Calculated properties

With DFT-HSE06, we obtain for CuGaCrO4 in P4122 a calculated Eg (direct) of 3.33 eV.
Calculations on NaAgBr₄ in P2₁/c with r2SCAN+rVV10 yield an E_form of -0.71 eV atom⁻¹.